First-principles data

r2SCAN+D3(BJ)-ATM run on LuBiO2 (R-3m) finished: volume = 17.4 Å³ per atom
DFT (PBEsol) run on ZnCrP2O7 (P1) finished: volume = 11.4 Å³ per atom
WC run on CdTl4P4S (R3m) finished: calculated bandgap energy = 0.00 eV
r2SCAN meta-GGA run on Ti2Al5 (C2/m) finished: electrical resistivity at 300 K = 34.8 μΩ·cm
HSE06 hybrid DFT run on LaMnAsO6 (P312), in the unit cell of LaMnSbO6 finished: magnetic moment per atom = 0.33 Bohr magnetons per atom
HSE06 hybrid DFT run on In4Ga3Sb2As5 (R3m) finished: calculated bandgap energy = 0.15 eV
DFT (PBEsol) run on ordered Zn0.25Hg0.75Se0.25Te0.75 (R3m) finished: ΔEf = -0.22 eV/atom
HSE06 hybrid DFT run on AlGa2Ge (P4/mmm) finished: lowest zone-center optical phonon frequency (negative if imaginary) = -32.50 cm^-1